Simulation summary

Task: estimate the r2SCAN+U result for CsV3O(PO4)(P2O7)2 (Cm).
Answer: avg. Bader charge (Cs) 0.93 e, avg. Bader charge (V) 2.34 e, avg. Bader charge (P) 3.90 e and avg. Bader charge (O) -1.45 e

Task: estimate the r2SCAN+U result for Na2CoPdO4 (P2/m).
Answer: avg. Bader charge (Na) 0.87 e, avg. Bader charge (Co) 1.51 e, avg. Bader charge (Pd) 1.16 e and avg. Bader charge (O) -1.10 e

Task: estimate the r2SCAN+U result for CaFeGaO4 (Cmcm).
Answer: avg. Bader charge (Ca) 1.61 e, avg. Bader charge (Fe) 1.81 e, avg. Bader charge (Ga) 1.89 e and avg. Bader charge (O) -1.33 e

Q: What does r2SCAN+rVV10 give for C15H17IO3 (P-1)?
A: The avg. Bader charge (C) is 0.14 e, the avg. Bader charge (H) is 0.04 e, the avg. Bader charge (O) is -1.22 e and the avg. Bader charge (I) is 0.77 e.

Task: estimate the r2SCAN+rVV10 result for GaCrTe3 (P2_1/m).
Answer: avg. Bader charge (Ga) 0.69 e, avg. Bader charge (Cr) 1.03 e and avg. Bader charge (Te) -0.57 e

Q: What does r2SCAN give for MnNiRhGe (I-4m2)?
A: The avg. Bader charge (Mn) is 0.79 e, the avg. Bader charge (Ni) is -0.13 e, the avg. Bader charge (Rh) is -0.73 e and the avg. Bader charge (Ge) is 0.07 e.

Task: estimate the r2SCAN result for Ni14SiP (P4/mmm).
Answer: avg. Bader charge (Ni) 0.00 e, avg. Bader charge (Si) 0.41 e and avg. Bader charge (P) -0.37 e

Q: What does r2SCAN give for Zr6CuZn (Pm-3)?
A: The avg. Bader charge (Zr) is 0.52 e, the avg. Bader charge (Cu) is -1.63 e and the avg. Bader charge (Zn) is -1.49 e.

Q: What does r2SCAN+rVV10 give for RbPTeSe3 (C2/m)?
A: The avg. Bader charge (Rb) is 0.82 e, the avg. Bader charge (P) is 0.41 e, the avg. Bader charge (Te) is 0.11 e and the avg. Bader charge (Se) is -0.45 e.

Q: What does r2SCAN give for Sc5MgRu4 (P4/mmm)?
A: The avg. Bader charge (Sc) is 1.43 e, the avg. Bader charge (Mg) is -0.05 e and the avg. Bader charge (Ru) is -1.78 e.

Task: estimate the r2SCAN result for Y2AgGe (P2_1/m).
Answer: avg. Bader charge (Y) 1.60 e, avg. Bader charge (Ag) -1.37 e and avg. Bader charge (Ge) -1.83 e

Q: What does r2SCAN+rVV10 give for La5Sb2NSe (P4/mmm)?
A: The avg. Bader charge (La) is 1.41 e, the avg. Bader charge (Sb) is -1.85 e, the avg. Bader charge (N) is -1.78 e and the avg. Bader charge (Se) is -1.57 e.

Q: What does r2SCAN+rVV10 give for RbSbH2Br8 (P-1)?
A: The avg. Bader charge (Rb) is 0.88 e, the avg. Bader charge (Sb) is 1.85 e, the avg. Bader charge (H) is 0.21 e and the avg. Bader charge (Br) is -0.39 e.

Q: What does r2SCAN give for Zr3CoAl3Si2 (P-62m)?
A: The avg. Bader charge (Zr) is 1.38 e, the avg. Bader charge (Co) is -3.21 e, the avg. Bader charge (Al) is 1.31 e and the avg. Bader charge (Si) is -2.43 e.

Task: estimate the r2SCAN result for Y3ScAl8 (P3m1).
Answer: avg. Bader charge (Y) 1.38 e, avg. Bader charge (Sc) 1.36 e and avg. Bader charge (Al) -0.69 e

Q: What does r2SCAN give for FeCoGa2 (P4/mmm)?
A: The avg. Bader charge (Fe) is -0.02 e, the avg. Bader charge (Co) is -0.32 e and the avg. Bader charge (Ga) is 0.17 e.

Q: What does r2SCAN+rVV10 give for La5As4Se (Immm)?
A: The avg. Bader charge (La) is 1.65 e, the avg. Bader charge (As) is -1.72 e and the avg. Bader charge (Se) is -1.39 e.

Task: estimate the r2SCAN result for Ag3F4 (P63/m).
Answer: avg. Bader charge (Ag) 0.94 e and avg. Bader charge (F) -0.70 e

Q: What does r2SCAN give for Hf6CrGa2 (P-62m)?
A: The avg. Bader charge (Hf) is 0.83 e, the avg. Bader charge (Cr) is -1.70 e and the avg. Bader charge (Ga) is -1.65 e.

Task: estimate the r2SCAN+rVV10 result for C5H11ClN4O (P2_1).
Answer: avg. Bader charge (C) 0.28 e, avg. Bader charge (H) 0.19 e, avg. Bader charge (O) -1.18 e, avg. Bader charge (N) -0.40 e and avg. Bader charge (Cl) -0.75 e

Task: estimate the r2SCAN result for LaMg2Ga (Cmcm).
Answer: avg. Bader charge (La) 1.12 e and avg. Bader charge (Ga) -2.89 e

Task: estimate the r2SCAN result for SrNi2Rh3 (P6/mmm).
Answer: avg. Bader charge (Sr) 1.37 e, avg. Bader charge (Ni) -0.01 e and avg. Bader charge (Rh) -0.45 e

Task: estimate the r2SCAN result for Sc4RhPt2 (R-3m).
Answer: avg. Bader charge (Sc) 1.59 e, avg. Bader charge (Rh) -1.42 e and avg. Bader charge (Pt) -2.47 e

Q: What does r2SCAN give for La2Ta2O5Se2 (I4/mmm)?
A: The avg. Bader charge (La) is 1.91 e, the avg. Bader charge (Ta) is 2.58 e, the avg. Bader charge (O) is -1.30 e and the avg. Bader charge (Se) is -1.24 e.

Q: What does r2SCAN give for skutterudite Co2Ge3S3 (R-3)?
A: The avg. Bader charge (Co) is 0.18 e, the avg. Bader charge (Ge) is 0.62 e and the avg. Bader charge (S) is -0.74 e.

Q: What does r2SCAN give for Sc6SiP2Te3 (C2/m)?
A: The avg. Bader charge (Sc) is 1.62 e, the avg. Bader charge (Si) is -1.98 e, the avg. Bader charge (P) is -1.93 e and the avg. Bader charge (Te) is -1.30 e.

Task: estimate the r2SCAN+rVV10 result for Cs2LuScS4 (P-3m1).
Answer: avg. Bader charge (Cs) 0.78 e, avg. Bader charge (Lu) 1.99 e, avg. Bader charge (Sc) 1.90 e and avg. Bader charge (S) -1.36 e

Task: estimate the r2SCAN+rVV10 result for C4H6LiN3O6 (P-1).
Answer: avg. Bader charge (Li) 0.91 e, avg. Bader charge (C) 1.13 e, avg. Bader charge (O) -1.26 e, avg. Bader charge (N) -0.53 e and avg. Bader charge (H) 0.62 e

Q: What does r2SCAN+rVV10 give for Tl4YNp3S8 (R-3m)?
A: The avg. Bader charge (Tl) is 0.60 e, the avg. Bader charge (Y) is 2.00 e, the avg. Bader charge (Np) is 1.86 e and the avg. Bader charge (S) is -1.25 e.

Task: estimate the r2SCAN result for Y2Rh3Sb (P6_3/mmc).
Answer: avg. Bader charge (Y) 1.63 e, avg. Bader charge (Rh) -1.03 e and avg. Bader charge (Sb) -0.15 e

Q: What does r2SCAN give for Ra2ScO3F (I4mm)?
A: The avg. Bader charge (Ra) is 1.60 e, the avg. Bader charge (Sc) is 2.03 e, the avg. Bader charge (O) is -1.45 e and the avg. Bader charge (F) is -0.89 e.

Task: estimate the r2SCAN result for Ca3Ga2Ge3O12 garnet.
Answer: avg. Bader charge (Ca) 1.62 e, avg. Bader charge (Ga) 2.06 e, avg. Bader charge (Ge) 2.43 e and avg. Bader charge (O) -1.35 e